Simulation summary

PBEsol+SOC gives BaRhCoSb<sub>2</sub> (I-4m2, tetragonal) a D(E) averaged from about 0.2 eV below to about 0.2 eV above E<sub>F</sub> of 0.765 states/eV per atom, a maximum local spin moment of 1.170 μB and a largest orbital moment magnitude on any atom of 0.108 μB. GGA-PBEsol predicts that Y<sub>2</sub>Ag<sub>2</sub>Se<sub>3</sub>S (Cm, monoclinic) has a cell volume per atom of 24.0 Å³ per atom.